First-principles data

## monoclinic MoTaZn₂O₆ [P2₁/m]
r2SCAN+U results
Néel temperature: 13 K
magnetic transition temperature from mean-field theory (MFT): 32 K
asymptotic Curie temperature: -32 K
magnon band width: 5.6 meV
maximum spin wave speed c_max: 3.5 km s⁻¹

## V2MnIr3 [Cmmm]
r2SCAN meta-GGA results
net magnetic moment μ: 0.21 Bohr magnetons per atom

## tetragonal TcAc₂O₅ [I4/m]
r2SCAN meta-GGA results
energy spacing of the two uppermost valence bands: 0.00 eV

## monoclinic RhMg₈Ge₂ [C2/m]
r2SCAN meta-GGA results
remark: metallic, and in good metals electrons carry most of the heat
bulk/shear modulus ratio: 1.93
longitudinal speed of sound: 5.28 km s⁻¹
transverse sound velocity: 2.92 km s⁻¹
average elastic wave velocity vm: 3.25 km s⁻¹
Debye temperature θD: 361 K
amorphous limit of the lattice thermal conductivity: 0.86 W/mK

## monoclinic Sn₂Pt₆B [C2/m]
r2SCAN meta-GGA results
average Bader charge of Pt: -0.47 e
average Bader charge of Sn: 1.14 e
average Bader charge of B: 0.53 e

## rhombohedral Hf₅S₈ [R3̄m]
r2SCAN meta-GGA results
shear modulus: 53.4 GPa
Young's modulus of elasticity: 132 GPa
Poisson's ratio: 0.23
D_calc: 7.20 g/cm3
incompressibility K: 81.8 GPa
elastic anisotropy index Aᵁ: 0.53

## orthorhombic Zr₂BaF₁₁ [Ibam]
r2SCAN meta-GGA results
electric field gradient Vzz at Ba: -0.67 ×10²¹ V/m²
EFG asymmetry parameter η at the Ba site: 0.41
Ba quadrupolar coupling constant CQ (absolute value): 3.83 MHz
highest nuclear quadrupole resonance frequency of barium: 1.97 MHz
electric field gradient Vzz at Zr: 10.1 ×10²¹ V/m²
EFG asymmetry parameter η at the Zr site: 0.64

## Au4In3Sn2Sb [P3m1]
HSE06 hybrid DFT results
theoretical energy band gap: 0.00 eV

## rhombohedral Ga₃Rh₄Zr [R3̄m]
r2SCAN meta-GGA results
Rh–Ga nearest-neighbor distance: 2.50 Å
Zr–Rh nearest-neighbor distance: 2.72 Å

## monoclinic Sn₂Au₃Ti₄ [C2/m], 119Sn Mössbauer spectroscopy
r2SCAN meta-GGA results
δ(Sn) relative to CaSnO₃ or SnO₂: 1.68 mm/s
Sn quadrupole splitting: 1.63 mm/s
electric field gradient Vzz at Sn: -18.3 ×10²¹ V/m²
EFG asymmetry parameter η at the Sn site: 0.65

## tetragonal CuNbGe [I4/mmm]
r2SCAN meta-GGA results
Cu quadrupolar coupling constant CQ (absolute value): 19.0 MHz
highest nuclear quadrupole resonance frequency of copper: 9.51 MHz
electric field gradient Vzz at Ge: 2.72 ×10²¹ V/m²
EFG asymmetry parameter η at the Ge site: 0.00
Ge quadrupolar coupling constant CQ (absolute value): 12.9 MHz
highest nuclear quadrupole resonance frequency of germanium: 2.15 MHz

## monoclinic InTeO₃F [P2₁/c]
r2SCAN+rVV10 results
electric field gradient Vzz at F: -5.42 ×10²¹ V/m²
EFG asymmetry parameter η at the F site: 0.69

## orthorhombic CuHo₂Ge₆ [Amm2]
r2SCAN meta-GGA results
Drude plasma energy ħΩ_p: 3.92 eV
square root of the mean-square Fermi velocity: 7.30 ×10⁵ m/s
electrical resistivity times electron MFP: 25.5 ×10⁻¹⁶ Ω m²
min. plasma freq.: 2.93 eV
maximum plasma frequency: 4.46 eV
ρ0λ along the best axis: 21.5 ×10⁻¹⁶ Ω m²

## rhombohedral EuC₂O₂N₂ [R3c]
r2SCAN meta-GGA results
bulk/shear modulus ratio: 4.85
longitudinal speed of sound: 4.09 km s⁻¹
transverse sound velocity: 1.64 km s⁻¹
average elastic wave velocity vm: 1.86 km s⁻¹
Debye temperature θD: 243 K
amorphous limit of the lattice thermal conductivity: 0.79 W/mK

## C20H24N2O6S2 [P-1]
HSE06 hybrid DFT results
theoretical energy band gap: 4.86 eV

## (C6H6O2)(C10H2N4) [P-1]
r2SCAN+rVV10 results
shear modulus: 4.2 GPa
Young's modulus of elasticity: 11.5 GPa
Poisson's ratio: 0.36
D_calc: 1.50 g/cm3
incompressibility K: 12.9 GPa
elastic anisotropy index Aᵁ: 11